{"compound": "orthorhombic iron disulfide", "method": "r2SCAN", "formation energy [eV per atom]": -0.52, "experimental value": "formation enthalpy -169.4 kJ/mol, or -0.5852 eV/atom (marcasite, 298 K)"}
{"compound": "K₃Tb(PO₄)₂", "space_group": "P3̄m1", "method": "r2SCAN", "formation energy [eV per atom]": -2.80}